Relaxed structures from a DFT study of a free-standing 1.34 nm diameter [100] nanowire of Os2Al3 (I4/mmm); 32 atoms per repeat

They can include metastable forms, forms that only their symmetry keeps from distorting, and reference structures, such as a clean host or a free molecule. Many lattices were held, and may come from another functional.

A wire (19 Al and 13 Os atoms), relaxed in PBEsol:
32
Lattice="3.1061 0 0 0 24.5 0 0 -12.25 21.2176" pbc="T F F"
Al 1.553 7.756 4.721
Al 1.553 4.611 4.814
Os 0 6.225 5.998
Os 0 9.203 6.001
Os 0 3.213 6.154
Al 1.553 10.592 7.347
Al 1.553 7.828 7.515
Al 1.553 1.748 7.588
Al 1.553 4.766 7.56
Os 0 6.365 9.001
Os 0 0.301 9.128
Os 0 3.299 9.093
Os 0 9.569 9.096
Al 1.553 4.835 10.319
Al 1.553 7.92 10.275
Al 1.553 1.763 10.352
Al 1.553 11.083 10.4
Al 0 0.121 11.715
Al 0 6.371 11.746
Al 0 3.304 11.791
Al 0 9.433 11.802
Al 0 12.626 12.333
Os 1.553 1.702 12.955
Os 1.553 4.841 13.022
Os 1.553 7.869 13.018
Os 1.553 10.905 13.119
Al 0 3.221 14.506
Al 0 6.339 14.501
Al 0 9.361 14.604
Os 1.553 4.749 15.882
Os 1.553 7.821 15.945
Al 0 6.259 17.182

A wire (19 Al and 13 Os atoms), relaxed in r2SCAN:
32
Lattice="3.1061 0 0 0 24.5 0 0 -12.25 21.2176" pbc="T F F"
Al 1.553 7.76 4.737
Al 1.553 4.608 4.829
Os 0 6.223 5.983
Os 0 9.224 5.994
Os 0 3.189 6.137
Al 1.553 10.587 7.357
Al 1.553 7.826 7.506
Al 1.553 1.765 7.612
Al 1.553 4.766 7.555
Os 0 6.373 9.002
Os 0 0.294 9.125
Os 0 3.302 9.096
Os 0 9.577 9.101
Al 1.553 1.758 10.342
Al 1.553 4.842 10.311
Al 1.553 7.921 10.272
Al 1.553 11.077 10.407
Al 0 0.148 11.713
Al 0 6.371 11.74
Al 0 3.299 11.784
Al 0 9.433 11.811
Al 0 12.593 12.292
Os 1.553 1.708 12.961
Os 1.553 4.842 13.005
Os 1.553 7.862 13.012
Os 1.553 10.905 13.14
Al 0 3.272 14.483
Al 0 6.327 14.507
Al 0 9.318 14.584
Os 1.553 4.76 15.919
Os 1.553 7.809 15.968
Al 0 6.263 17.199

A wire (19 Al and 13 Os atoms, net moment 0.8 μB), relaxed in r2SCAN:
32
Lattice="3.1061 0 0 0 24.5 0 0 -12.25 21.2176" pbc="T F F"
Al 1.553 7.759 4.736
Al 1.553 4.608 4.828
Os 0 6.224 5.983
Os 0 9.226 5.994
Os 0 3.189 6.137
Al 1.553 10.588 7.356
Al 1.553 7.823 7.507
Al 1.553 1.766 7.612
Al 1.553 4.765 7.554
Os 0 6.374 9.003
Os 0 0.293 9.125
Os 0 3.302 9.097
Os 0 9.576 9.1
Al 1.553 1.76 10.342
Al 1.553 4.841 10.31
Al 1.553 7.92 10.272
Al 1.553 11.077 10.407
Al 0 0.149 11.713
Al 0 6.37 11.74
Al 0 3.298 11.784
Al 0 9.434 11.812
Al 0 12.592 12.292
Os 1.553 1.708 12.961
Os 1.553 4.843 13.007
Os 1.553 7.861 13.012
Os 1.553 10.904 13.14
Al 0 3.271 14.483
Al 0 6.328 14.505
Al 0 9.319 14.583
Os 1.553 4.759 15.92
Os 1.553 7.81 15.969
Al 0 6.262 17.2
